Calculations on a (310)-oriented surface of RaTaO₃ in Pm3̄m, cubic with r2SCAN+rVV10 yield a surface energy of 1.42 J/m2.
With r2SCAN, we obtain for a (001)-oriented surface of Sc₁₇TaMo₂TcO₃₆ in P1, triclinic a surface energy of 0.88 J/m2.